First-principles data

With PBEsol, we obtain for rutile-type RuO2 a density of states within about 0.2 eV of the Fermi level of 0.588 states/eV per atom. Calculations on the (11-20) surface of rhombohedral Ir3Co intermetallic (space group R-3m, rhombohedral) (8.0 Å thick) with LDA yield a density of states within about 0.2 eV of the Fermi level of 1.430 states/eV per atom, a spin polarisation near the Fermi level of -9.78 % and a largest spin moment on one atom of 1.622 μB. Calculations on the (001) surface of tetragonal tantalum niobium oxide (Ta2NbO6) (space group P4_2/mnm, tetragonal) (13.0 Å thick) with PBEsol yield a density of states within about 0.2 eV of the Fermi level of 0.495 states/eV per atom. Calculations on tetragonal Ca3Ag2 intermetallic (space group P4/mbm, tetragonal) with vdW-DF-cx yield a density of states within about 0.2 eV of the Fermi level of 0.757 states/eV per atom. With PBEsol, we obtain for the (10-10) surface of CoIn6Bi2 (space group P-62m) (13.8 Å film) a density of states within about 0.2 eV of the Fermi level of 0.581 states/eV per atom. Calculations on the (10-11) surface of rhombohedral magnesium iron germanide (MgFe6Ge4) (space group R-3m, rhombohedral) (4.2 Å thick) with r2SCAN yield a density of states within about 0.2 eV of the Fermi level of 0.569 states/eV per atom, a spin polarisation near the Fermi level of -46.64 % and a largest spin moment on one atom of 2.974 μB. With r2SCAN, we obtain for the (11-20) surface of Ti4AuZnC2 (space group P-6m2) (4.5 Å film) a density of states within about 0.2 eV of the Fermi level of 0.729 states/eV per atom. With r2SCAN+D3(BJ), we obtain for monoclinic niobium tungsten telluride (NbWTe4) (space group Cm, monoclinic) a density of states within about 0.2 eV of the Fermi level of 0.465 states/eV per atom.